DFT results

- Sr5Mg4Ag [P4/mmm]: r2SCAN states at the Fermi level 0.86 per eV per atom